Simulation summary

Task: estimate the AM05 result for ordered Al0.5In0.25Ga0.25Te0.5Se0.5 (C2) (remark: doubtful: the cell and its end members may not have kept one structure).
Answer: enthalpy of mixing ΔH_mix from the C2 end members In3GaTe2Se2 and Al3GaTe2Se2 -56.74 meV atom⁻¹